Simulation summary

Calculations on AuBiS2 [P3m1, trigonal] with DFT-PBEsol yield a formation energy from the elements of 0.03 eV/atom.
Calculations on a sheet of ZrSSe (+2% biaxial strain in its plane) with HSE06@PBE (remark: doubtful) yield an ionization energy of 6.44 eV.
When Ba0.5Sr0.5TiO3 (alloy, Pm-3m) is measured, the electronic permittivity is 5.48 (298 K, square of refractive index, film deposited at 50% OMR, refractive index squared). When Ba0.5Sr0.5TiO3 (alloy, perovskite, Pm-3m) is measured, the refractive index is 2.19 (film, at 850 nm, average over 800-900 nm, Swanepoel envelope). With DFT-PBEsol, we obtain for BaSrTi2O6 [P4/mmm] (+2.4% biaxial strain in the (100) plane) a wavenumber of the lowest-lying optical phonon at the Brillouin zone centre (negative if imaginary) of -244.8 cm-1, an average electronic part of the relative permittivity of 6.619 and a directionally averaged long-wavelength refractive index of 2.573.
With DFT (LDA), we obtain for AsBr4Cs [Cmmm, orthorhombic] (remark: doubtful: it includes the strain energy of another functional's geometry) a formation energy from the elements of -1.06 eV/atom.